Task: estimate the r2SCAN ΔSCF on r2SCAN+rVV10 geometries result for a surface W atom (bonded to 10 W, and to Cl of the adsorbate; level with the adsorbate-free surface's top heavy atom; one of 9 alike) beside the adsorbed product of the step MoCl5 → MoCl4* + Cl* on clean W(110) (at a coverage of 0.88/nm²) (remark: its lab check passed, but had no case like this; the product may have lower forms).
Answer: W 4f7/2 core-level binding energy (CLBE, Fermi-level reference, aligned to one measured peak) 31.20 eV, W 4f7/2 chemical shift referenced to the substrate's own W 4f7/2 line -0.19 eV, W 4f7/2 CLS in the initial-state approximation, relative to the substrate peak 0.02 eV and final-state contribution to the W 4f7/2 core-level shift relative to the substrate peak -0.21 eV